r2SCAN gives an ordered alloy with Ti on 1 of 16 W sites in W (Im-3m) (neutral W15Ti cell of symmetry Pm-3m, in tension along [100], other stresses relaxed) a distance between the W-W neighbours that the load stretches most (at 0% tensile strain) of 3.169 Å, a distance between the W-W neighbours that the load stretches most (at 1% tensile strain) of 3.202 Å, a distance between the W-W neighbours that the load stretches most (at 2.5% tensile strain) of 3.251 Å, a distance between the W-W neighbours that the load stretches most (at 5% tensile strain) of 3.334 Å, a distance between the W-W neighbours that the load stretches most (at 7.5% tensile strain) of 3.417 Å and a distance between the W-W neighbours that the load stretches most (at 10% tensile strain) of 3.502 Å.